{"formula": "aluminium nitride", "sg": "F-43m", "case": "tensile loading in the [111] direction, uniaxial stress state", "xc": "RPBE", "remark": "the same calculation in r2SCAN missed its lab check", "ideal tensile strength (first peak of the true stress) [GPa]": 36.0}